crystal & space group & theory & volume [Å^3/atom] \\
\hline
ordered K$_{0.5}$Li$_{0.5}$ZnP & P$\bar{3}$m1 & GGA-PBE & 20.1 \\